DFT results

Q: What does LAK with a full core hole on r2SCAN geometries give for an O atom (neighbours Ga at 1.89 Å (which has 4 O), Ga at 1.91 Å (4 O), Zn at 2.08 Å (4 O), Zn at 2.14 Å (4 O); 2.8 Å from the defect) at an O vacancy (charge 0; the missing O was bonded to 2 Ga and 1 Zn; nearest metals Ga at 1.3 Å, Zn at 1.9 Å, Ga at 2.5 Å, Ga at 3.1 Å and Zn at 3.4 Å) in amorphous InGaZnO4 (remark: such values missed their lab check; a learned potential made the glass)?
A: The shift of the onset of the O K-edge absorption (relative to the same atom without the defect) is 0.03 eV and the shift of the centroid of the O K-edge absorption (relative to the same atom without the defect) is -0.19 eV.

Q: What does LAK with a full core hole on r2SCAN geometries give for an O atom (neighbours Ga at 1.93 Å (which has 4 O), Ga at 1.96 Å (3 O), Ga at 2.01 Å (4 O), In at 2.41 Å (5 O); 2.36 Å from the defect) at an O vacancy (charge 0; the missing O was bonded to 3 Ga; nearest metals Ga at 1.4 Å, Ga at 1.7 Å, Ga at 2.1 Å, Ga at 3.5 Å and Ga at 3.5 Å) in amorphous indium gallium zinc oxide with an atomic ratio of In:Ga:Zn = 1:3:2 (remark: such values missed their lab check; a learned potential made the glass)?
A: The shift of the onset of the O K-edge absorption (relative to the same atom without the defect) is -0.20 eV and the shift of the centroid of the O K-edge absorption (relative to the same atom without the defect) is -0.33 eV.

Task: estimate the LAK with a full core hole on r2SCAN geometries result for an O atom (neighbours In at 2.07 Å (which has 5 O), In at 2.12 Å (5 O), In at 2.16 Å (5 O); 2.6 Å from the defect) at an O vacancy (charge +2; the missing O was bonded to 3 In and 1 Zn; nearest metals Zn at 2.3 Å, In at 2.3 Å, In at 2.4 Å, In at 2.7 Å and Zn at 3.1 Å) in amorphous indium gallium zinc oxide with an atomic ratio of In:Ga:Zn = 10:1:1 (remark: such values missed their lab check; a learned potential made the glass).
Answer: shift of the onset of the O K-edge absorption (relative to the same atom without the defect) 0.08 eV and shift of the centroid of the O K-edge absorption (relative to the same atom without the defect) 0.20 eV

Q: What does LAK with a full core hole on r2SCAN geometries give for an O atom (of a hydroxyl; neighbours In at 2.20 Å (which has 6 O), In at 2.27 Å (6 O), In at 2.37 Å (5 O); H at 0.977 Å; 0.98 Å from the defect) at interstitial H (charge +1; as a hydroxyl; nearest metals In at 2.5 Å, In at 2.7 Å, In at 2.7 Å, In at 2.9 Å and In at 3.2 Å) in indium gallium oxide (amorphous, 3 In per 1 Ga) (remark: such values missed their lab check; a learned potential made the glass)?
A: The shift of the onset of the O K-edge absorption (relative to the same atom without the defect) is 2.40 eV and the shift of the centroid of the O K-edge absorption (relative to the same atom without the defect) is 1.04 eV.